DFT results

According to r²SCAN+SOC, the (100) surface plane of Nb8Ir [I4/mmm, #139] (4.8 Å thick film) has a surface energy per unit area of 2.79 J/m².